With binary-encounter-Bethe (BEB) theory on G0W0 levels//ωB97X-D3(BJ), we obtain for gaseous InCpMe (name: (cyclopentadienyl)(methyl)indium) (remark: not checked against measurements) an ionization rate constant Kiz for Maxwellian electrons at Te = 2 eV of 1.4e-15 m³/s, an ionization rate constant Kiz for Maxwellian electrons at Te = 3 eV of 7.8e-15 m³/s, an ionization rate constant Kiz for Maxwellian electrons at Te = 5 eV of 3.8e-14 m³/s and an ionization rate constant Kiz for Maxwellian electrons at Te = 10 eV of 1.6e-13 m³/s. With binary-encounter-Bethe (BEB) theory on G0W0 levels//ωB97X-D3(BJ), we obtain for gaseous BH2(NH3) (name: amminedihydridoboron) (remark: not checked against measurements) an ionization rate constant Kiz for Maxwellian electrons at Te = 2 eV of 1.2e-15 m³/s, an ionization rate constant Kiz for Maxwellian electrons at Te = 3 eV of 5e-15 m³/s, an ionization rate constant Kiz for Maxwellian electrons at Te = 5 eV of 1.9e-14 m³/s and an ionization rate constant Kiz for Maxwellian electrons at Te = 10 eV of 6.6e-14 m³/s. Calculations on gaseous Mo(OH)3 (name: trihydroxomolybdenum) with binary-encounter-Bethe (BEB) theory on G0W0 levels//ωB97X-D3(BJ) (remark: not checked against measurements) yield an ionization rate constant Kiz for Maxwellian electrons at Te = 2 eV of 4.4e-16 m³/s, an ionization rate constant Kiz for Maxwellian electrons at Te = 3 eV of 3e-15 m³/s, an ionization rate constant Kiz for Maxwellian electrons at Te = 5 eV of 1.7e-14 m³/s and an ionization rate constant Kiz for Maxwellian electrons at Te = 10 eV of 8.3e-14 m³/s. Calculations on gaseous OH (name: hydroxyl radical) with binary-encounter-Bethe (BEB) theory on G0W0 levels//ωB97X-D3(BJ) (remark: not checked against measurements) yield an ionization rate constant Kiz for Maxwellian electrons at Te = 2 eV of 1e-17 m³/s, an ionization rate constant Kiz for Maxwellian electrons at Te = 3 eV of 1.4e-16 m³/s, an ionization rate constant Kiz for Maxwellian electrons at Te = 5 eV of 1.4e-15 m³/s and an ionization rate constant Kiz for Maxwellian electrons at Te = 10 eV of 9.8e-15 m³/s. With binary-encounter-Bethe (BEB) theory on G0W0 levels//ωB97X-D3(BJ), we obtain for gaseous WF4 (name: tungsten tetrafluoride) (remark: not checked against measurements) an ionization rate constant Kiz for Maxwellian electrons at Te = 2 eV of 1.4e-16 m³/s, an ionization rate constant Kiz for Maxwellian electrons at Te = 3 eV of 1.1e-15 m³/s, an ionization rate constant Kiz for Maxwellian electrons at Te = 5 eV of 7.6e-15 m³/s and an ionization rate constant Kiz for Maxwellian electrons at Te = 10 eV of 4.6e-14 m³/s. Calculations on gaseous TaCl3(OiPr)2 (name: trichlorodiisopropoxotantalum) with binary-encounter-Bethe (BEB) theory on G0W0 levels//ωB97X-D3(BJ) (remark: not checked against measurements) yield an ionization rate constant Kiz for Maxwellian electrons at Te = 2 eV of 6.2e-16 m³/s, an ionization rate constant Kiz for Maxwellian electrons at Te = 3 eV of 5.9e-15 m³/s, an ionization rate constant Kiz for Maxwellian electrons at Te = 5 eV of 4.3e-14 m³/s and an ionization rate constant Kiz for Maxwellian electrons at Te = 10 eV of 2.4e-13 m³/s. Calculations on gaseous MoMe(CO)2 (name: dicarbonyl(methyl)molybdenum) with binary-encounter-Bethe (BEB) theory on G0W0 levels//ωB97X-D3(BJ) (remark: not checked against measurements) yield an ionization rate constant Kiz for Maxwellian electrons at Te = 2 eV of 1.1e-15 m³/s, an ionization rate constant Kiz for Maxwellian electrons at Te = 3 eV of 6.1e-15 m³/s, an ionization rate constant Kiz for Maxwellian electrons at Te = 5 eV of 3e-14 m³/s and an ionization rate constant Kiz for Maxwellian electrons at Te = 10 eV of 1.3e-13 m³/s. Calculations on gaseous VEt4 (name: tetraethylvanadium) with binary-encounter-Bethe (BEB) theory on Hartree-Fock orbitals with an ωB97M-V threshold (remark: not checked against measurements) yield an ionization rate constant Kiz for Maxwellian electrons at Te = 2 eV of 7.1e-16 m³/s, an ionization rate constant Kiz for Maxwellian electrons at Te = 3 eV of 5.2e-15 m³/s, an ionization rate constant Kiz for Maxwellian electrons at Te = 5 eV of 3.3e-14 m³/s and an ionization rate constant Kiz for Maxwellian electrons at Te = 10 eV of 1.8e-13 m³/s. With binary-encounter-Bethe (BEB) theory on G0W0 levels//ωB97X-D3(BJ), we obtain for gaseous SnCl2(OtBu) (name: (tert-butoxo)dichlorotin) (remark: not checked against measurements) an ionization rate constant Kiz for Maxwellian electrons at Te = 2 eV of 4.7e-16 m³/s, an ionization rate constant Kiz for Maxwellian electrons at Te = 3 eV of 4.3e-15 m³/s, an ionization rate constant Kiz for Maxwellian electrons at Te = 5 eV of 3e-14 m³/s and an ionization rate constant Kiz for Maxwellian electrons at Te = 10 eV of 1.6e-13 m³/s. Calculations on gaseous IrCp(CO)(CNMe) (name: carbonyl(cyclopentadienyl)(methyl isocyanide)iridium) with binary-encounter-Bethe (BEB) theory on G0W0 levels//ωB97X-D3(BJ) (remark: not checked against measurements) yield an ionization rate constant Kiz for Maxwellian electrons at Te = 2 eV of 2.1e-15 m³/s, an ionization rate constant Kiz for Maxwellian electrons at Te = 3 eV of 1.1e-14 m³/s, an ionization rate constant Kiz for Maxwellian electrons at Te = 5 eV of 5.4e-14 m³/s and an ionization rate constant Kiz for Maxwellian electrons at Te = 10 eV of 2.3e-13 m³/s. With binary-encounter-Bethe (BEB) theory on G0W0 levels//ωB97X-D3(BJ), we obtain for gaseous Sn(hmds)(OH) (name: (bis(trimethylsilyl)amido)(hydroxo)tin) (remark: not checked against measurements) an ionization rate constant Kiz for Maxwellian electrons at Te = 2 eV of 1e-15 m³/s, an ionization rate constant Kiz for Maxwellian electrons at Te = 3 eV of 8e-15 m³/s, an ionization rate constant Kiz for Maxwellian electrons at Te = 5 eV of 5.1e-14 m³/s and an ionization rate constant Kiz for Maxwellian electrons at Te = 10 eV of 2.6e-13 m³/s. With binary-encounter-Bethe (BEB) theory on G0W0 levels//ωB97X-D3(BJ), we obtain for gaseous Hf(OMe)4(SMe2) (name: (dimethyl sulfide)tetramethoxohafnium) (remark: not checked against measurements) an ionization rate constant Kiz for Maxwellian electrons at Te = 2 eV of 9.2e-16 m³/s, an ionization rate constant Kiz for Maxwellian electrons at Te = 3 eV of 7.3e-15 m³/s, an ionization rate constant Kiz for Maxwellian electrons at Te = 5 eV of 4.7e-14 m³/s and an ionization rate constant Kiz for Maxwellian electrons at Te = 10 eV of 2.4e-13 m³/s. Calculations on gaseous Ga(EtCp)Me2 (name: (ethylcyclopentadienyl)dimethylgallium) with binary-encounter-Bethe (BEB) theory on G0W0 levels//ωB97X-D3(BJ) (remark: not checked against measurements) yield an ionization rate constant Kiz for Maxwellian electrons at Te = 2 eV of 1.1e-15 m³/s, an ionization rate constant Kiz for Maxwellian electrons at Te = 3 eV of 7.3e-15 m³/s, an ionization rate constant Kiz for Maxwellian electrons at Te = 5 eV of 4.2e-14 m³/s and an ionization rate constant Kiz for Maxwellian electrons at Te = 10 eV of 2e-13 m³/s. Calculations on gaseous NBr2 (name: nitrogen dibromide) with binary-encounter-Bethe (BEB) theory on G0W0 levels//ωB97X-D3(BJ) (remark: not checked against measurements) yield an ionization rate constant Kiz for Maxwellian electrons at Te = 2 eV of 2.8e-16 m³/s, an ionization rate constant Kiz for Maxwellian electrons at Te = 3 eV of 2.4e-15 m³/s, an ionization rate constant Kiz for Maxwellian electrons at Te = 5 eV of 1.5e-14 m³/s and an ionization rate constant Kiz for Maxwellian electrons at Te = 10 eV of 7.7e-14 m³/s. With binary-encounter-Bethe (BEB) theory on G0W0 levels//ωB97X-D3(BJ), we obtain for gaseous InMe(SMe) (name: (methanethiolato)(methyl)indium) (remark: not checked against measurements) an ionization rate constant Kiz for Maxwellian electrons at Te = 2 eV of 1e-15 m³/s, an ionization rate constant Kiz for Maxwellian electrons at Te = 3 eV of 6.1e-15 m³/s, an ionization rate constant Kiz for Maxwellian electrons at Te = 5 eV of 3e-14 m³/s and an ionization rate constant Kiz for Maxwellian electrons at Te = 10 eV of 1.3e-13 m³/s. Calculations on gaseous HfCl3(OAc) (name: (acetato)trichlorohafnium) with binary-encounter-Bethe (BEB) theory on G0W0 levels//ωB97X-D3(BJ) (remark: not checked against measurements) yield an ionization rate constant Kiz for Maxwellian electrons at Te = 2 eV of 3e-16 m³/s, an ionization rate constant Kiz for Maxwellian electrons at Te = 3 eV of 3.1e-15 m³/s, an ionization rate constant Kiz for Maxwellian electrons at Te = 5 eV of 2.4e-14 m³/s and an ionization rate constant Kiz for Maxwellian electrons at Te = 10 eV of 1.4e-13 m³/s. Calculations on gaseous Si(OH)(OEt) (name: ethoxo(hydroxo)silicon) with binary-encounter-Bethe (BEB) theory on G0W0 levels//ωB97X-D3(BJ) (remark: not checked against measurements) yield an ionization rate constant Kiz for Maxwellian electrons at Te = 2 eV of 3e-16 m³/s, an ionization rate constant Kiz for Maxwellian electrons at Te = 3 eV of 2.4e-15 m³/s, an ionization rate constant Kiz for Maxwellian electrons at Te = 5 eV of 1.6e-14 m³/s and an ionization rate constant Kiz for Maxwellian electrons at Te = 10 eV of 8.5e-14 m³/s. Calculations on gaseous MnMe (name: methylmanganese) with binary-encounter-Bethe (BEB) theory on G0W0 levels//ωB97X-D3(BJ) (remark: not checked against measurements; a ground state's spin is unsure) yield an ionization rate constant Kiz for Maxwellian electrons at Te = 2 eV of 8.2e-16 m³/s, an ionization rate constant Kiz for Maxwellian electrons at Te = 3 eV of 4e-15 m³/s, an ionization rate constant Kiz for Maxwellian electrons at Te = 5 eV of 1.7e-14 m³/s and an ionization rate constant Kiz for Maxwellian electrons at Te = 10 eV of 6.7e-14 m³/s. Calculations on gaseous Zr(OiPr) (name: isopropoxozirconium) with binary-encounter-Bethe (BEB) theory on G0W0 levels//ωB97X-D3(BJ) (remark: not checked against measurements) yield an ionization rate constant Kiz for Maxwellian electrons at Te = 2 eV of 3.9e-15 m³/s, an ionization rate constant Kiz for Maxwellian electrons at Te = 3 eV of 1.5e-14 m³/s, an ionization rate constant Kiz for Maxwellian electrons at Te = 5 eV of 5.2e-14 m³/s and an ionization rate constant Kiz for Maxwellian electrons at Te = 10 eV of 1.7e-13 m³/s. With binary-encounter-Bethe (BEB) theory on G0W0 levels//ωB97X-D3(BJ), we obtain for gaseous SnH3Br (name: bromotrihydridotin) (remark: not checked against measurements) an ionization rate constant Kiz for Maxwellian electrons at Te = 2 eV of 3e-16 m³/s, an ionization rate constant Kiz for Maxwellian electrons at Te = 3 eV of 2.6e-15 m³/s, an ionization rate constant Kiz for Maxwellian electrons at Te = 5 eV of 1.7e-14 m³/s and an ionization rate constant Kiz for Maxwellian electrons at Te = 10 eV of 8.1e-14 m³/s. With binary-encounter-Bethe (BEB) theory on G0W0 levels//ωB97X-D3(BJ), we obtain for gaseous Fe(CO)4 (name: tetracarbonyliron) (remark: not checked against measurements; a ground state's spin is unsure) an ionization rate constant Kiz for Maxwellian electrons at Te = 2 eV of 4.9e-16 m³/s, an ionization rate constant Kiz for Maxwellian electrons at Te = 3 eV of 3e-15 m³/s, an ionization rate constant Kiz for Maxwellian electrons at Te = 5 eV of 1.7e-14 m³/s and an ionization rate constant Kiz for Maxwellian electrons at Te = 10 eV of 9.2e-14 m³/s. With binary-encounter-Bethe (BEB) theory on G0W0 levels//ωB97X-D3(BJ), we obtain for gaseous GeH3(SiH3) (name: (silyl)germane) (remark: not checked against measurements) an ionization rate constant Kiz for Maxwellian electrons at Te = 2 eV of 2.4e-16 m³/s, an ionization rate constant Kiz for Maxwellian electrons at Te = 3 eV of 2.2e-15 m³/s, an ionization rate constant Kiz for Maxwellian electrons at Te = 5 eV of 1.5e-14 m³/s and an ionization rate constant Kiz for Maxwellian electrons at Te = 10 eV of 7.7e-14 m³/s. Calculations on gaseous Hf(NMe2)(OEt) (name: (dimethylamido)(ethoxo)hafnium) with binary-encounter-Bethe (BEB) theory on G0W0 levels//ωB97X-D3(BJ) (remark: not checked against measurements) yield an ionization rate constant Kiz for Maxwellian electrons at Te = 2 eV of 2.9e-15 m³/s, an ionization rate constant Kiz for Maxwellian electrons at Te = 3 eV of 1.2e-14 m³/s, an ionization rate constant Kiz for Maxwellian electrons at Te = 5 eV of 5e-14 m³/s and an ionization rate constant Kiz for Maxwellian electrons at Te = 10 eV of 1.9e-13 m³/s. With binary-encounter-Bethe (BEB) theory on G0W0 levels//ωB97X-D3(BJ), we obtain for gaseous C4F10 (name: decafluorobutane) (remark: not checked against measurements) an ionization rate constant Kiz for Maxwellian electrons at Te = 2 eV of 2.5e-17 m³/s, an ionization rate constant Kiz for Maxwellian electrons at Te = 3 eV of 4.8e-16 m³/s, an ionization rate constant Kiz for Maxwellian electrons at Te = 5 eV of 6.5e-15 m³/s and an ionization rate constant Kiz for Maxwellian electrons at Te = 10 eV of 5.9e-14 m³/s.